Calculations on interstitial As in 2H-MoS2 (space group P63/mmc) with r²SCAN+rVV10 yield a QTAIM charge of the As atom with the defect in the +3 charge state of 1.12 e, a QTAIM charge of the As atom with the defect in the +2 charge state of 0.91 e, a QTAIM charge of the As atom with the defect in the +1 charge state of 0.76 e and a QTAIM charge of the As atom with the defect in the -1 charge state of -0.02 e.